r2SCAN molecular dynamics run on AlN(0001) with three of every four top Al atoms bonded to NH2 and the fourth to NH3, recoil ejection of NH3 from the surface, NH3 launched as a whole with 2.618 eV along the outward normal, its N having 1 bond to surface Al and lying 0.61 Å below the outermost atom, 1.00 nm² surface cell, T = 0 K, single trajectory (remark: may be off, as the trajectory didn't conserve energy well) finished: kinetic energy of the NH3 centre-of-mass motion normal to the surface after 10.3 fs = 1.82 eV, kinetic energy of the NH3 centre-of-mass motion normal to the surface after 23.8 fs = 0.93 eV, kinetic energy of the NH3 centre-of-mass motion normal to the surface after 40.3 fs = 0.52 eV, kinetic energy of the NH3 centre-of-mass motion normal to the surface after 64.3 fs = 0.37 eV, kinetic energy of the NH3 centre-of-mass motion normal to the surface after 89.8 fs = 0.28 eV, kinetic energy of the NH3 centre-of-mass motion normal to the surface after 119.8 fs = 0.21 eV